When V3CoNi3Si5 in R3m is calculated with PBEsol, the theoretical bandgap is 0.0 eV.

When KMgBiF6 in P312 (at 3 GPa) is calculated with r2SCAN, the CBM effective mass is 1.38 mₑ.

When Ru2Co5Ni3 in P3m1 is calculated with r2SCAN, the lattice parameter along the a axis is 2.549 Å, the length of lattice vector c is 20.35 Å, the crystallographic density D_x is 9.754 g/cm³ and the average nearest-neighbor distance ⟨d_NN⟩ is 2.481 Å.

When CuBC4N4 in P-43m (+2% biaxial strain in the (110) plane) is calculated with r2SCAN, the volume per atom is 16 Å^3/atom.

When TiNiCo2 in P4/mmm is calculated with PBEsol, the electronic density of states near the Fermi level (within about 0.2 eV) is 0.945 states/eV per atom, the average Fermi velocity is 2.384 10⁵ m/s, the spin polarization around the Fermi energy is -51.83 %, the Voigt–Reuss–Hill shear modulus is 106.9 GPa, the Hill-averaged Young's modulus is 275.1 GPa and the elastic stiffness coefficient c11 is 306.7 GPa.

When TiNb2MoO6 in R3 (on the lattice of TiV2MoO6) is calculated with PBEsol, the theoretical bandgap is 0.0 eV.

We ran r2SCAN on Pb3CdS4 in Pmm2 (remark: doubtful) and found that its CBM effective mass is 0.20 mₑ.

We ran r2SCAN on VMoP2 in P63/mmc and found that its crystallographic density D_x is 6.268 g/cm³, its average nearest-neighbor distance ⟨d_NN⟩ is 2.406 Å, its lattice parameter along the a axis is 3.186 Å, its length of lattice vector c is 12.59 Å and its average V-site bond length (6 nearest neighbors) is 2.392 Å.

When Y3Sc3AsTe5 in Cm is calculated with LDA, the electronic density of states near the Fermi level (within about 0.4 eV) is 0.542 states/eV per atom.

When ordered GeSe0.5Te0.5 in Pmn21 is calculated with r2SCAN+rVV10, the heat of formation is -0.1 eV per atom.

We ran MACE-MPA-0 (machine-learned potential) on SrLa2SnO6 in R3 (remark: without LO-TO splitting) and found that its top zone-centre optical mode is 544 cm-1.

When ordered TiSe0.25S0.75Te in Cm is calculated with r2SCAN+D3(BJ), the average Ti-site bond length (6 nearest neighbors) is 2.609 Å.

We ran HSE06 on CsLaSTe in R3m (-2.4% biaxial strain in the (0001) plane) and found that its lattice parameter along the a axis is 4.408 Å, its length of lattice vector c is 26.00 Å, its crystallographic density D_x is 4.913 g/cm³, its average nearest-neighbor distance ⟨d_NN⟩ is 3.163 Å, its distance from lanthanum to the closest atom in its first coordination shell is 2.916 Å and its maximum distance from La to its first-shell neighbors is 3.204 Å.

When Hf2Te3SeCl4 in Cm is calculated with SevenNet-l3i5+D3(BJ) (machine-learned potential), the volume per atom is 27 Å^3/atom.

We ran r2SCAN on ordered W0.25Mo0.75 in P21/m and found that its lattice parameter along the a axis is 5.276 Å, its unit-cell parameter b is 2.635 Å, its length of lattice vector c is 9.271 Å, its crystallographic density D_x is 12.15 g/cm³, its average nearest-neighbor distance ⟨d_NN⟩ is 2.633 Å and its lattice parameter β (conventional cell) is 90.02 degrees.

We ran rev-vdW-DF2 on LaAuAl in P-6m2 and found that its volume per atom is 24 Å^3/atom.

We ran MACE-MPA-0 (machine-learned potential) on LaB2C in R-3m and found that its wavenumber of the lowest-lying optical phonon at the Brillouin zone centre (negative if imaginary) is 117.7 cm-1.

When TiMo2Co in Imm2 (spins up-up-down-down) is calculated with r2SCAN, the electronic density of states near the Fermi level (within about 0.4 eV) is 0.731 states/eV per atom and the max. atomic spin moment m_s is 1.564 μ_B.

When SbGaCl6 in R-3 is calculated with HSE06, the crystallographic density D_x is 3.369 g/cm³, the average nearest-neighbor distance ⟨d_NN⟩ is 2.417 Å, the lattice parameter along the a axis is 6.335 Å, the length of lattice vector c is 17.19 Å and the average Sb-site bond length (6 nearest neighbors) is 2.665 Å.

When K2CdGeSe4 in I-4 is calculated with HSE06, the theoretical minimum direct energy gap is 2.577 eV and the optical transition energy (median) is 6.359 eV.

We ran LDA on CaInAlSe4 in I-4 (+1% biaxial strain in the (100) plane) (remark: doubtful) and found that its directional harmonic mean hole mass ⟨1/m_h*⟩⁻¹ is 1.207 mₑ.

We ran HSE06 on OsRuRh8 in P2/m (-2% biaxial strain in the (100) plane) and found that its volume per atom is 13 Å^3/atom.

We ran HSE06+D3(BJ) on silicon diselenide (SiSe2) in I-42d and found that its theoretical minimum direct energy gap is 3.042 eV.

We ran PBEsol on zircon-type ScVO4 in I41/amd (+3% biaxial strain in the (001) plane, other dimensions held) and found that its E(ε) − E(0) is 19.77 meV per atom and its mean in-plane stress σ_∥ (positive = tensile) is 8.471 GPa.